Simulation summary

Pt4S3Se4Te (space group Cm) by r2SCAN+D3(BJ) → mean distance from the Pt site to its 6 nearest neighbours 2.520 Å